Cu2CdGeS2Te2 (Ama2), (100) in-plane biaxial strain of +2.4%, no out-of-plane cell relaxation; WC; DOS within ~0.4 eV of E_F: 0.184 states/eV per atom
Sb3AsBi12 (R3m); rMS-RPBEl (remark: doubtful); DOS within ~0.4 eV of E_F: 0.211 states/eV per atom
Cr2ZrTiN4 (C2/m), 120° spiral magnetic order; PBEsol; DOS within ~0.4 eV of E_F: 0.656 states/eV per atom; largest on-site spin moment: 1.791 μ_B; relative energy (ferromagnetic start = 0): 209.1 meV per Cr atom
C14 Laves phase TaCo2, (0001) in-plane biaxial strain of +1%, no out-of-plane cell relaxation; r2SCAN; DOS within ~0.4 eV of E_F: 1.368 states/eV per atom; total energy per atom referenced to zero strain: 4.751 meV/atom; avg. in-plane stress (+ = tension): 6.112 GPa